Calculated properties

Os$_{5}$Pt in #12 by DFT (r2SCAN) -> net moment 0.00 μB/atom
LiSc$_{4}$Pt$_{3}$ (001) in #139 by DFT (r2SCAN) -> work function 4.02 eV
Cs2BeF4 in Pnma, (001) surface by band alignment in G0W0 (on r²SCAN's bands) -> ionisation energy by G0W0 9.75 eV, electron affinity by G0W0 at the most stable face -1.81 eV
terbium trialuminide in #166 by DFT (r2SCAN) -> shear modulus 57 GPa, Young's modulus 138 GPa